First-principles data

According to GFN1-xTB (tight binding), tungsten sulfoselenide (space group C2/m) (remark: doubtful: it relaxed to a cell whose proportions differ from the given one's by over 8%) has a ΔE relative to the C2/m ordered structure (65% unlike pairs) of 25.43 meV per atom.
According to PBEsol, SrMnCdP (strontium manganese cadmium phosphide) (space group P4/nmm) has a magnetization M of 0.3 μB/atom.
According to r²SCAN, Hf2ZrVN4 (hafnium zirconium vanadium nitride) (space group Pmmm) (at 12 GPa) has a longest V bond length in the first coordination shell of 2.213 Å and a (V − V_0)/V_0 of -4.131 %.
At the HSE06 level, the Ti-V-Sn compound Ti2VSn (space group P4_2/mmc) shows a magnetization M of 0.0 μB/atom.